Calculated properties

With harmonic transition-state theory on RPBE//rev-vdW-DF2, we obtain for the reaction CH3CH2OH* → CH3CHOH* + H* on Ru(0001) precovered with 2.9 tmm per nm² (1.02 nm² cell, tmm: trimethylenemethane) a log10 of the forward rate coefficient in s⁻¹ at 200 °C of -15.4, a log10 of the forward rate coefficient in s⁻¹ at 300 °C of -10.8, a log10 of the forward rate coefficient in s⁻¹ at 400 °C of -7.6, a log10 of the reverse rate constant in s⁻¹ at 300 °C, per site at unit coverages of 7.2 and a log10 of the reactive sticking coefficient at 300 °C, neglecting site blocking by the layer of -27.4.